NiNbHf2Si4 in No. 6 by PBE → lattice parameter along the a axis 5.113 Å, b-axis length 3.754 Å, c 6.615 Å, density 8.231 g cm⁻³, ⟨dNN⟩ 2.473 Å, cell angle beta (conventional cell) 99.38 °
MnS2, sheet, two layers, turned 180°, S over S by r2SCAN → ionization potential (IP) 5.76 eV